Q: What does HSE06 hybrid DFT give for platinum at an interstitial site (Pt(i)) in diamond cubic Si in Fd-3m (charge +1, spin 1/2, about C2h symmetry, nucleus: Si with 4 Si at 2.32 to 2.36 Å, 2.32 Å from the atom with the most spin, mean of 2 alike) (remark: probably depends on the cell's size)?
A: The net spin on the atom (in its Voronoi cell) is 0.007 electrons and the net d spin on the atom (in its PAW sphere) is 0.002 electrons.